Computed values

Task: estimate the PBEsol result for RbNaAg4Au2S4 in #12.
Answer: bulk modulus K 16 GPa

Q: What does HSE06 give for MgTiPt6 in #123?
A: The bulk modulus K is 233 GPa.

Q: What does LDA give for MgPbP2 in #122?
A: The bulk modulus K is 57 GPa.

Q: What does HSE06 give for WMo3Ru4 in #187?
A: The bulk modulus K is 322 GPa.

Task: estimate the SevenNet-0 (machine-learned potential) result for Mg2PtAl in P63/mmc.
Answer: bulk modulus K 96 GPa

Q: What does SevenNet-0 (machine-learned potential) give for SrCo2Ga2 in I4/mmm?
A: The bulk modulus K is 75 GPa.

Task: estimate the MACE-MPA-0 (machine-learned potential) result for BaSrCdSb2 in #36.
Answer: bulk modulus K 30 GPa

Q: What does PBEsol give for B19 VPt?
A: The bulk modulus K is 267 GPa.

Q: What does PBEsol give for Ga4Se2TeS3 in #1?
A: The bulk modulus K is 32 GPa.

Task: estimate the PBEsol result for Ir2PdZn3 in Cmmm.
Answer: bulk modulus K 214 GPa

Q: What does HSE06 give for Ti3RuRh2 in #123?
A: The bulk modulus K is 222 GPa.

Q: What does MACE-MPA-0 (machine-learned potential) give for GePbCSn in #115?
A: The bulk modulus K is 58 GPa.

Task: estimate the PET-OMAD-S (machine-learned potential) result for GaAlAsSb in P3m1.
Answer: bulk modulus K 55 GPa

Q: What does optPBE-vdW give for CaPtAu2 in #123?
A: The bulk modulus K is 102 GPa.

Q: What does PBEsol give for Nb10CoIr in #12?
A: The bulk modulus K is 204 GPa.

Q: What does MACE-MPA-0 (machine-learned potential) give for GdPdZn2Al in Imm2?
A: The bulk modulus K is 74 GPa.

Task: estimate the PET-OMat-S (machine-learned potential) result for YScPt4Al2 in #187.
Answer: bulk modulus K 134 GPa

Task: estimate the SevenNet-0 (machine-learned potential) result for Mo2Co5Pt in Amm2.
Answer: bulk modulus K 262 GPa

Q: What does PBEsol give for MgCdZn2Se4 in #111?
A: The bulk modulus K is 57 GPa.

Task: estimate the PET-OMat-S (machine-learned potential) result for CaAl2TiO6 in R-3.
Answer: bulk modulus K 121 GPa

Q: What does PBEsol give for Au2CuAl in P4/mmm?
A: The bulk modulus K is 158 GPa.

Task: estimate the PBEsol result for Ag2Ga2S3Te in #5.
Answer: bulk modulus K 63 GPa

Task: estimate the PET-OMAD-S+D3(BJ) (machine-learned potential) result for CaCdAsCl in #166.
Answer: bulk modulus K 48 GPa

Task: estimate the MACE-MPA-0 (machine-learned potential) result for Y2Au3Zn in R-3m.
Answer: bulk modulus K 78 GPa